First-principles data

(2×1) Si(100) with H on every dimer atom, one each, plus 5.1 adsorbed HCl per nm², 1.18 nm² cell | r²SCAN+rVV10 (remark: a rebuilt layer, which a real surface needn't reach; from a provisional projection) | initial-state average ICOHP of the back bonds to Si left unbroken, for surface Si that gains 1 added H neighbors: -5.46 eV | bond-averaged ICOHP for intact back bonds from surface Si with 1 added H to neighboring Si, after modification: -5.55 eV
Ge–Zr pair (neutral atoms, isolated), lowest electronic state found, relative to the separate atoms | scalar-relativistic PBE0 (remark: not checked against measurements) | interaction energy at a separation of 0.3 Å: 8167.8 eV | interaction energy at a separation of 0.35 Å: 5513.6 eV | interaction energy at a separation of 0.4 Å: 3817.0 eV | interaction energy at a separation of 0.45 Å: 2726.8 eV | interaction energy at a separation of 0.5 Å: 2015.9 eV | interaction energy at a separation of 0.6 Å: 1091.6 eV